Computed values

We ran r2SCAN with spin–orbit coupling on the potassium bismuth oxide K3BiO3 (space group I-43m) and found that its valence spin splitting is 0.00 meV and its conduction spin splitting is 0.00 meV.

We ran r²SCAN on the zirconium vanadium germanide Zr2VGe2 (space group P4/mbm) and found that its quadrupole coupling size (V) is 0.714 MHz, its highest NQR line (V) is 0.142 MHz, its field gradient Vzz (Ge) is 7.91 ×10²¹ V/m², its field gradient's asymmetry (Ge) is 0.33, its quadrupole coupling size (Ge) is 37.5 MHz and its highest NQR line (Ge) is 6.20 MHz.

We ran r²SCAN on CdCu2GeSe2S2 (space group Fmm2) and found that its mean electron mass is 0.12 electron masses.

When TmS (space group Fm-3m) is calculated with r²SCAN, the electrons per atom (filled shells, Tm 5d) is 2.3, the electrons per atom (filled shells, S 3p) is 4.6 and the band centre from the Fermi level (filled shells, S 3p) is -5.91 eV.

When NiPt6Cu2 intermetallic (space group Fmmm) is calculated with r²SCAN, the energy of formation is -0.11 eV per atom.

We ran r²SCAN on the magnesium manganese hafnium sulfide MgMnHfS4 (space group Imma) and found that its mean spins with what they induce (Mn) is 5 μB.

We ran r2SCAN+U shifted to the HSE06 gap on the radium lanthanum iron oxide RaLaFeO4 (space group I4mm) and found that its onset of direct absorption at 1 per μm is 3.71 eV, its computed onset above band gap is 0.13 eV, its onset of direct absorption at 10 per μm is 4.09 eV, its direct absorption at 589 nm is 0.00 per μm and its efficiency of an ideal solar cell 0.5 μm thick by direct absorption is 0.6 %.

We ran r²SCAN on Sc3Ni2Zn intermetallic (space group P4/mmm) and found that its reflectance (450 nm) is 37 %, its reflectance (550 nm) is 34 %, its reflectance (633 nm) is 37 % and its reflectance (650 nm) is 39 %.

We ran r2SCAN+rVV10 shifted to the HSE06 gap on the francium dysprosium telluride FrDyTe4 (space group P4/nbm) and found that its refractive index at long wavelengths is 2.96, its electronic permittivity is 8.78, its refractive index at 589 nm is 3.93, its birefringence at long wavelengths is 0.789, its birefringence at 589 nm is 1.807 and its onset of direct absorption at 1 per μm is 1.93 eV.

We ran HSE on the sodium europium mercury antimonide NaEuHgSb (space group F-43m) and found that its computed least direct gap is 0.81 eV.

We ran r²SCAN on InGaO2 (space group R-3m) and found that its quadrupole coupling size (Ga) is 12.7 MHz, its highest NQR line (Ga) is 6.37 MHz, its field gradient Vzz (O) is 0.78 ×10²¹ V/m², its field gradient's asymmetry (O) is 0.00, its quadrupole coupling size (O) is 0.483 MHz and its highest NQR line (O) is 0.145 MHz.

When Pt8Ga2Sb (space group C2/m) is calculated with r²SCAN, the interband ε2 (0.5 eV) is 79, the interband ε2 (0.75 eV) is 51, the interband ε2 (1 eV) is 37, the interband ε2 (1.25 eV) is 32, the interband ε2 (1.5 eV) is 27 and the interband ε2 (2 eV) is 20.

We ran r²SCAN on Y5In4Ga intermetallic (space group P4/mmm) and found that its elastic constant (C11) is 80.1 GPa, its elastic constant (C12) is 51.7 GPa, its elastic constant (C13) is 57.4 GPa, its elastic constant (C33) is 71.7 GPa, its elastic constant (C44) is 48.3 GPa and its elastic constant (C66) is 50.5 GPa.

When the sodium copper americium fluoride NaCu2AmF8 (space group I422) is calculated with HSE, the computed least direct gap is 3.27 eV.

We ran r²SCAN on the lithium cadmium ruthenium oxide Li3Cd2RuO6 (space group C2/m) and found that its computed least direct gap is 1.37 eV.

When AlCrF5 (space group Immm) is calculated with r2SCAN+U shifted to the HSE06 gap, the refractive index at 589 nm (along a) is 1.43, the refractive index at 589 nm (along b) is 1.42 and the refractive index at 589 nm (along c) is 1.43.

We ran r2SCAN+rVV10 shifted to the HSE06 gap on C15H9NO3 (space group P2_1) and found that its computed onset above band gap is 0.04 eV, its onset of direct absorption at 10 per μm is 2.85 eV, its direct absorption at 589 nm is 0.00 per μm and its efficiency of an ideal solar cell 0.5 μm thick by direct absorption is 8.4 %.

We ran r²SCAN on RhCu5 intermetallic (space group C2/m) and found that its interband ε2 (0.5 eV) is 66, its interband ε2 (0.75 eV) is 44, its interband ε2 (1 eV) is 36, its interband ε2 (1.25 eV) is 39, its interband ε2 (1.5 eV) is 37 and its interband ε2 (2 eV) is 21.

When the cesium rubidium indium bromide CsRb3In2Br6 (space group C2/m) is calculated with r2SCAN+rVV10, the hole mass (along b) is 6.3 m_e, the hole mass (at 16° from c) is 10 m_e and the hole mass (at 16° from the normal to the bc plane) is 14 m_e.

We ran r²SCAN on TbPdIn intermetallic (space group P-62m) and found that its nearest neighbours (Pd–In) is 2.76 Å and its nearest neighbours (Tb–Pd) is 3.01 Å.

When Pu2Br2F3 (space group C2/m) is calculated with r2SCAN+U, the mean Bader basin volume (Pu) is 19.6 Å³, the mean Bader basin volume (Br) is 31.3 Å³ and the mean Bader basin volume (F) is 13.0 Å³.

When the scandium palladium silicide ScPd2Si2 (space group Cmc2_1) is calculated with r²SCAN, the colour CIELAB (L*) is 75, the colour CIELAB (a*) is 1, the colour CIELAB (b*) is 6 and the colour CIELAB (C*) is 6.

We ran r²SCAN on the palladium indium selenide Pd8In2Se (space group P4/mmm) and found that its interband ε2 (0.5 eV) is 44, its interband ε2 (0.75 eV) is 69, its interband ε2 (1 eV) is 62, its interband ε2 (1.25 eV) is 50, its interband ε2 (1.5 eV) is 38 and its interband ε2 (2 eV) is 22.

We ran r2SCAN shifted to the HSE06 gap on the strontium oxide SrO2 (space group Immm) and found that its refractive index at long wavelengths is 1.69, its electronic permittivity is 2.85, its refractive index at 589 nm is 1.71, its birefringence at long wavelengths is 0.175, its birefringence at 589 nm is 0.181 and its Abbe number is 54.

We ran r²SCAN on Ca4HgCdPb2 (space group R-3m) and found that its volume is 28.5 Å³ per atom.

We ran r²SCAN on Mg2Pt5Ga intermetallic (space group Pbam) and found that its width of hyperbolic range is 0.00 eV and its mean interband ε2 from 800 to 2500 nm is 40.

When CaZr2Pd3 intermetallic (space group P4/mmm) is calculated with r²SCAN, the reflectance (450 nm) is 33 %, the reflectance (550 nm) is 45 %, the reflectance (633 nm) is 56 % and the reflectance (650 nm) is 55 %.

When the sodium palladium plutonium sulfide NaPdPu2S4 (space group Cmcm) is calculated with r²SCAN, the plasma frequency is 1.00 eV, the rms Fermi velocity is 1.15 ×10⁵ m/s, the resistivity times mean free path is 74.0 ×10⁻¹⁶ Ω m², the lowest plasma frequency is 0.50 eV, the highest plasma frequency is 1.48 eV and the resistivity times mean free path along best axis is 33.8 ×10⁻¹⁶ Ω m².

When InAl2Ge2 (space group P-3m1) is calculated with r²SCAN, the states at the Fermi level is 0.34 per eV per atom.

When the magnesium chromium boride MgCrB4 (space group Pbam) is calculated with r²SCAN, the bulk over shear modulus is 1.18, the longitudinal sound speed is 10.2 km/s, the transverse sound speed is 6.44 km/s, the mean sound speed is 7.09 km/s, the Debye temperature is 1014 K and the minimum lattice thermal conductivity is 3.0 W/(m K).

We ran r²SCAN on Ca2Pt2Ag intermetallic (space group Immm) and found that its mean Bader charge (Ca) is 1.40 e, its mean Bader charge (Pt) is -1.23 e and its mean Bader charge (Ag) is -0.33 e.

We ran r²SCAN on Ba2Ag4Zn3Ga intermetallic (space group P-4m2) and found that its states at the Fermi level is 0.48 per eV per atom.